Simulation summary

## W_6 on Si(111) terminated with 1 ML CH$_{3}$, counted as one CH$_{3}$ per top Si atom
r2SCAN+rVV10 results
remark: this method missed its lab check; reactions weren't searched for, so a lower one may exist
energy of the surface-bond-breaking configuration relative to the lowest-energy intact configuration: 0.13 eV